{"formula": "C at the asymmetric 35.4° grain boundary (1 -4 1)/(-11 -4 5) (Σ27) in fcc Cu", "case": "lowest-energy decoration found, 4.92 solute atoms per nm²", "xc": "LAK + Landauer transport", "remark": "the same calculation in r2SCAN missed its lab check on pure metals' clean boundaries; a lower structure may exist", "solute-induced increase in specific grain boundary resistance [fΩ m²]": 0.445, "Sharvin-corrected specific resistance [fΩ m²]": 0.616, "⟨R⟩, average electron reflection probability [%]": 41.0, "ballistic Landauer conductance per unit area [×10¹⁵ S/m²]": 0.6656}
{"formula": "isolated slab with 8 metal-atom layers built from bulk P42/nmc HfO2 in the (112) orientation", "case": "indexing cell: 3.6 × 3.6 × 5.2 Å, surface substitution: O → 2 F, count on each face: 3 per 36 Å² cell", "xc": "r²SCAN+rVV10", "remark": "not checked against measurements; the film left that phase as it relaxed, and what it became depends on the search", "⟨M–O⟩ bond length of 3-coordinated surface O atoms [Å]": 2.05, "mean Bader charge of 3-coordinate oxygen at the surface [e]": -1.29}
{"formula": "aqueous-phase reaction of F⁻ with GeH(SiH3)2-H (SiGe cluster model) that breaks the Ge-H bond", "case": "direct reaction in 1 M etchant without forming an adduct, 3 extra explicit solvent waters", "xc": "ωB97M-V/SMD//B3LYP-D4", "remark": "this method missed its lab check; ωB97M-V's barriers for Ge and SiGe are far above those from measured etch rates", "gas-phase electronic contribution to ΔG‡ at 25 °C [kJ mol⁻¹]": 98.2, "ΔΔG‡_solv (continuum model, 25 °C) [kJ mol⁻¹]": 38.0, "zero-point energy contribution to the Gibbs free energy of activation at 25 °C [kJ mol⁻¹]": -5.0, "thermal enthalpy component of the free energy barrier at 25 °C [kJ mol⁻¹]": 1.0, "activation entropy term −TΔS‡ at 25 °C [kJ mol⁻¹]": 50.5}
{"formula": "wurtzite GaN with Gd on 16.7% of the cation sites", "case": "(0001) film at -2% biaxial strain, one quasi-random Ga40Gd8N48 cell, uniform polarization reversal through the layered hexagonal structure", "xc": "LDA", "remark": "the same calculation in r2SCAN+rVV10 missed its lab check; real films switch at far lower fields", "E_c,int from the path's maximum slope, forward direction [MV/cm]": 47.9, "intrinsic coercive field for backward switching, from the steepest slope of the energy path [MV/cm]": 47.2}
{"formula": "rock-salt MgO", "case": "(111) film at 0% biaxial strain, space group Fm-3m", "xc": "DD-PBE0 on r²SCAN+rVV10 geometries", "remark": "not checked against measurements", "theoretical VBM–CBM gap [eV]": 8.1}
{"formula": "gas-phase reaction LaCp2Et → LaCp2 + Et", "xc": "a collision-limit estimate on r²SCAN-D4//PBE0-D3(BJ)", "remark": "not checked against measurements", "upper-limit estimate of log10(k_∞ / s⁻¹) at T = 200 °C": -7.6, "upper-limit estimate of log10(k_∞ / s⁻¹) at T = 300 °C": -3.2, "upper-limit estimate of log10(k_∞ / s⁻¹) at T = 400 °C": -0.1}
{"formula": "SiH2Cl2 adsorbed on Ni/Si-terminated NiSi(111) precovered with 0.6 iPr-dad per nm²", "case": "1.54 nm² cell, iPr-dad: 1,4-diisopropyl-1,4-diazabutadiene", "xc": "rev-vdW-DF2", "intra-adsorbate Cl–Si bond length [Å]": 2.07, "longest Si-H bond length in the adsorbate [Å]": 1.49}
{"formula": "*COOH → *CO2 + *H over Rh(211)", "xc": "rev-vdW-DF2", "O–H distance in the transition state, breaking bond [Å]": 1.43, "abs(ν_imag) at the TS, rigid slab [cm-1]": 1157, "transition-state net Bader charge of the adsorbate [e]": -0.42, "ZPE correction to E_a,fwd [eV]": -0.24}
{"formula": "hydrogen-terminated silicon (111) with one Si-H bond per top-layer atom", "case": "etch step (*Si)GeBr3 + HCl(g) → *SiH + GeBr3Cl(g) (HCl breaking the last Ge-Si back bond), 1.15 nm² surface cell", "xc": "HSE06-D3(BJ)//r²SCAN+rVV10", "remark": "its k-points omit Γ, so the gap may be too wide", "lowest unoccupied orbital energy ε_LUMO of the slab relative to E_vac (post-step, any volatile product removed) [eV]": -3.42}
{"formula": "missing O atom near the interface of amorphous ZrO2 with amorphous Al2O3", "case": "at a depth of 4.2 Å in amorphous Al2O3 from interface 2, 3-fold coordinated by Al", "xc": "HSE06", "remark": "one site in one model; a metastable level; this method missed its lab check; includes rebonding", "vertical trap level E_T − E_V(a-ZrO2) for charge +1 → 0 [eV]": 5.13, "Franck-Condon shift in the final state of the +1 → 0 charge transition [eV]": 1.74, "vertical trap level E_T − E_V(a-ZrO2) for charge 0 → +1 [eV]": 1.34, "Franck-Condon shift in the final state of the 0 → +1 charge transition [eV]": 2.05, "ΔQ (+1/0) [amu^½ Å]": 8.8}
{"formula": "Mo (110), bare", "case": "bis(ethylbenzene)molybdenum adsorbed on a full inhibitor layer of ethanol (bound by EtOH → C2H5O* + ½ H2; 5.9 per nm²), in-plane cell area 1.54 nm², pressure of the gas 10 Pa", "xc": "transition-state theory on rev-vdW-DF2//r²SCAN+rVV10", "remark": "not checked against measurements; with estimated vibrations", "log10 θ_eq of the intact molecule at 250 °C, neglecting reactions": -11.3}
{"formula": "trinickel silicide", "sg": "Pm-3m, no. 221", "case": "random substitution of nickel by silicon, 8% of Ni sites, equivalent to 5.8 per 100 total lattice sites", "xc": "PBEsol", "minimum interatomic distance r_min for Si-Si pairs [Å]": 2.46, "shortest Si–Ni distance [Å]": 2.26, "minimum interatomic distance r_min for Ni-Ni pairs [Å]": 2.38}
{"formula": "gas-phase dissociation ZnCl2(NMe3)⁻ → ZnCl(NMe3)⁻ (as loosely held pieces) + Cl", "xc": "ωB97M-V//ωB97X-D3(BJ)", "remark": "not checked against measurements", "E_diss at 0 K [eV]": 3.54}
{"formula": "interstitial O2 in amorphous InGaZnO_x (In:Ga:Zn = 5:1:6)", "xc": "DD-PBE0", "remark": "a learned potential made the glass; not checked against measurements, and a related check on crystals missed", "σ[ε(0/-2)] across void-adjacent sites [eV]": 0.17, "σ[ε(0/-1)] across void-adjacent sites [eV]": 0.05, "σ[ε(-1/-2)] across void-adjacent sites [eV]": 0.34}
{"formula": "aqueous reaction with reactants SiF2(GeH3)2 and H2O2 and products SiF2(GeH3)(OGeH3) and H2O", "case": "in pure water, 1 M undissociated molecules, continuum solvation only", "xc": "ωB97M-V/C-PCM//B3LYP-D4", "remark": "checked against only a few measurements", "ΔG_rxn at 25 °C [kJ mol⁻¹]": -474.6}
{"formula": "S2O3(2−) (solvent: water)", "case": "singlet; ligand, in any protonation state: thiosulfate", "xc": "ωB97M-V/SMD//B3LYP-D4 with no outer waters", "net atomic charge of the most negative donor atom from IAO population analysis [e]": -1.11}
{"formula": "clean α-Al2O3(0001) slab", "case": "Cl atom (bonded to Al of the surface) of reacted SiHCl3 (split into Cl2HSi (on Al and O) and Cl (on Al)), 0.73 nm⁻² coverage", "xc": "r²SCAN+rVV10", "remark": "other products may be lower", "bond length between adsorbate Cl and surface Al [Å]": 2.15, "perpendicular height above the outermost heavy atom of the adsorbate-free substrate [Å]": 2.8}
{"formula": "YAG (yttrium aluminium garnet)", "case": "Mg_Y", "xc": "r²SCAN with HSE06 band edges + a polaron self-interaction correction", "remark": "a charge may not be stable; this method missed its lab check on levels", "zero-phonon transition energy for electron capture by the q = 0 defect [eV]": 4.63, "reorganization energy for electron capture by the q = 0 defect [eV]": 1.36, "average phonon energy for electron capture in charge state 0 [meV]": 65, "lower bound to the Huang-Rhys S factor for electron capture at a centre in charge state 0": 20.9, "classical barrier height E_b for radiationless electron capture at defect charge 0 [eV]": 1.96, "free-to-bound emission linewidth at 300 K (electron capture in charge state 0) [eV]": 0.76}
{"formula": "interstitial O in amorphous Ga-Zn oxide (Ga:Zn = 5:1)", "case": "at a site where it rests at charge 0 as a peroxide ion, with O bonded to Ga at 1.89 Å, and O bonded to Ga at 1.93 Å, Ga at 1.96 Å", "xc": "HISS", "remark": "a learned potential made the glass; not checked against measurements, and a related check on crystals missed; one site in one model", "(0/−2) CTL below the CBM [eV]": 1.74, "(0/−2) CTL above the VBM [eV]": 2.64}
{"formula": "the gas-phase abstraction IrH(CO)4 + H → Ir(CO)4 + H2", "xc": "PBE0-D3(BJ)//ωB97X-D3(BJ)", "remark": "the same calculation in ωB97M-V missed its lab check on transition metals' reaction enthalpies; strong spin-orbit coupling is left out", "ΔH_rxn at 298 K [kJ mol⁻¹]": -124.0}
{"formula": "a-InGaZnO (In:Ga:Zn = 1:1:4)", "case": "Zn atom (bonded to 5 O; 3.95 Å from the defect) at an O vacancy holding two H (charge 0; as two H on metals; the missing O was bonded to 1 Ga and 2 Zn; nearest metals Zn at 1.8 Å, Zn at 1.9 Å, Ga at 2.4 Å, Zn at 3.3 Å and Ga at 3.3 Å)", "xc": "r2SCAN", "remark": "not checked against measurements; a learned potential made the glass; with the core hole its sign may differ", "initial-state Zn 1s core-level shift (CLS) from the mean Zn binding energy in the defect-free film [eV]": -0.37, "initial-state zinc 1s core-electron binding energy minus that of the same atom without the defect [eV]": -0.09}
{"formula": "gas-phase dissociation AlMe(vinyl) → Al(vinyl) + CH3", "xc": "ωB97M-V//ωB97X-D3(BJ)", "remark": "not checked against measurements", "D_0 [eV]": 1.75}
{"formula": "Pb single atom on pristine 2D hexagonal bilayer SiO2, free-standing", "xc": "HSE06+rVV10 on r²SCAN+rVV10 geometries", "remark": "not checked against measurements", "activation energy for penetration of the sheet from the site where it lands [eV]": 1.92}
{"formula": "exit-channel complex of the gas-phase MoCl5 + CH3 → MoCl4 + CH3Cl abstraction", "case": "on the triplet surface", "xc": "ωB97M-V//ωB97X-D3(BJ)", "remark": "not checked against measurements", "ΔH_298 with respect to the isolated reactants [kJ mol⁻¹]": -230.9}